Computed values

crystal & space group & system & functional & lowest photon energy hν with α ≥ 10 μm⁻¹ [eV] & 589 nm reflectivity [%] & RI at 589 nm & optical constant k at λ = 589 nm & RI at 193 nm & optical constant k at λ = 193 nm \\
\hline
HgZn$_5$S$_5$Se & P3m1 & uniaxial strain ε = -1.6% along [0001] & DFT-PBEsol & 3.019 & 23.52 & 2.866 & 0.209 & 2.400 & 1.950 \\